DFT results

Formula & Space group & Functional & Result \\
\hline
NbSiC₂ & No. 186 & BLYP & mean density of states in a window of roughly ±0.4 eV centred on E_F 0.429 states/eV per atom \\
Zn₆SSe₃Te₂ & No. 156 & HSE06@PBE & computed smallest direct gap 1.115 eV \\